{"compound": "bare anatase TiO2(001)", "system": "surface Ti atom (bonded to 5 O; 0.6 Å below the surface's top heavy atom; one of 9 alike)", "method": "PBEsol ΔSCF on r2SCAN+rVV10 geometries", "remark": "the real surface's full reconstruction is left out; the substrate's Ti line converged slowly; less sure, as electrons probably drifted into a level that the hole pulls down; less sure for a transition metal in a compound", "core-level Ti 2p3/2 binding-energy shift (relative to the substrate's own line) [eV]": -0.32}
{"compound": "clean TiN(100) slab", "system": "surface Ti atom (bonded to 5 N, and to Cl of the adsorbate; 0.1 Å above the adsorbate-free surface's top heavy atom) beside the adsorbed product of the step HfCl4 → HfCl3* + Cl*, adsorption density 0.86 nm⁻²", "method": "RPBE ΔSCF on r2SCAN+rVV10 geometries", "remark": "its lab check passed, but had no case like this; the program warned about the relaxation's electronic state; the product may have lower forms", "core-level Ti 2p3/2 binding-energy shift (relative to the substrate's own line) [eV]": 0.44}
{"compound": "bare (001) surface of C54-TiSi₂", "system": "surface Ti atom (bonded to H and 8 Si, and to Si of the adsorbate; level with the adsorbate-free surface's top heavy atom) beside reacted SiH2Cl2 (split into SiH2 (on Si and Ti) and 2 × Cl (on Ti)), adsorption density 0.64 nm⁻²", "method": "RPBE ΔSCF on r2SCAN+rVV10 geometries", "remark": "its lab check passed, but had no case like this; the thin slab distorts; the surface is metastable, as it has a lower form; other products may be lower", "core-level Ti 2p3/2 binding-energy shift (relative to the substrate's own line) [eV]": 0.43}
{"compound": "SiO₂(101) (α-cristobalite, single SiOH: 4.9 nm⁻²)", "system": "Ti atom (bonded to 4 Br, and to O of the surface) of intact adsorbed TiBr4, adsorption density 0.61 nm⁻²", "method": "r2SCAN ΔSCF on r2SCAN+rVV10 geometries", "remark": "not checked against measurements; less sure for a transition metal in a compound", "core-level Ti 2p3/2 binding-energy shift (relative to Ti bonded to 4 Br in gaseous TiBr4) [eV]": -0.61, "initial-state part of the Ti 2p3/2 shift (relative to Ti bonded to 4 Br in gaseous TiBr4) [eV]": 0.09, "final-state (screening) part of the Ti 2p3/2 shift (relative to Ti bonded to 4 Br in gaseous TiBr4) [eV]": -0.70}